DFT results

* Zr-Pt-Al compound Zr2Pt9Al (space group P4/mmm): DFT-r2SCAN average volume of zirconium atoms by Bader partitioning 11.3 Å³, average volume of platinum atoms by Bader partitioning 17.9 Å³, average volume of aluminum atoms by Bader partitioning 5.7 Å³
* CrB-type ThPt: DFT-r2SCAN elastic stiffness C44 53.3 GPa, elastic stiffness C55 21.8 GPa, elastic stiffness C66 11.9 GPa
* Zn2(SO3)(SO4) (space group P-1): DFT-HSE06 calculated band-gap energy 5.27 eV
* Ba3In2O5Te (space group P4/mmm): DFT-r2SCAN average QTAIM charge of Ba 1.50 e, average QTAIM charge of In 1.86 e, average QTAIM charge of O -1.38 e, average QTAIM charge of Te -1.35 e
* CsLiPaTe4 (cesium lithium protactinium telluride) (space group P21/m): r²SCAN+rVV10 centre of gravity of the occupied Te 5s states with respect to the Fermi energy -11.05 eV, occupation n_5p per Te atom 4.4, centre of gravity of the occupied Te 5p states with respect to the Fermi energy -2.57 eV
* CdZn3O4 (cadmium zinc oxide) (space group P3m1): r²SCAN + SOC spin splitting of the valence band 0.00 meV, CB spin splitting 0.00 meV
* CoRuS2 (cobalt ruthenium sulfide) (space group P-4m2): r²SCAN+rVV10 calculated band-gap energy 0.00 eV
* LaCuTeS (space group P21/c): DFT-r2SCAN elastic stiffness C11 105 GPa, elastic stiffness C12 43.0 GPa, elastic stiffness C13 44.1 GPa, elastic stiffness C22 134 GPa, elastic stiffness C23 45.3 GPa, elastic stiffness C33 89.7 GPa
* KAgF3 (potassium silver trifluoride) (space group Pnma): DFT-r2SCAN distance between the nearest silver and fluorine atoms 2.08 Å, distance between the nearest potassium and fluorine atoms 2.68 Å
* Hf4Co2In4Sn (space group P2/m), 119Sn Mössbauer spectrum: DFT-r2SCAN chemical isomer shift of tin relative to SnO2 or CaSnO3 1.91 mm/s, ΔEQ(Sn) 1.67 mm/s, EFG Vzz (Sn) -18.7 ×10²¹ V/m², asymmetry parameter of the electric field gradient at Sn 0.69
* Zr-Pd-Al compound Zr6PdAl2 (space group P-62m): DFT-r2SCAN avg. Im ε_inter for λ from 800 to 2500 nm 27
* SnSeS (space group Pmn21): r²SCAN+rVV10 mh* (∥ a) 0.21 m₀, hole effective mass along c 1.6 m₀, b-axis hole mass mh,b 15 m₀
* La-Ag-Zn compound La5Ag5Zn2 (space group C2/m): DFT-r2SCAN electronic DOS at the Fermi energy 0.85 per eV per atom
* W-Cr-Pt compound WCr4Pt (space group F-43m): DFT-r2SCAN interband imaginary permittivity ε″ at 0.5 eV 86, interband imaginary permittivity ε″ at 0.75 eV 73, interband imaginary permittivity ε″ at 1 eV 59, interband imaginary permittivity ε″ at 1.25 eV 50, interband imaginary permittivity ε″ at 1.5 eV 43, interband imaginary permittivity ε″ at 2 eV 39
* YI2Cl (space group C2/m): r²SCAN + SOC spin splitting of the valence band 0.00 meV, linear-in-k valence-band spin-splitting parameter 0.00 eV Å, CB spin splitting 0.00 meV, conduction band spin splitting parameter αc 0.00 eV Å
* Li2In2Se3S (space group C2): r²SCAN+rVV10 shifted to the HSE06 gap long-wavelength refractive index 2.30, high-frequency dielectric constant 5.29, index of refraction at 589 nm 2.45, Δn (long-wavelength limit) 0.014, optical birefringence at 589 nm 0.017, direct-transition absorption onset at α = 1 × 10⁴ cm⁻¹ 2.80 eV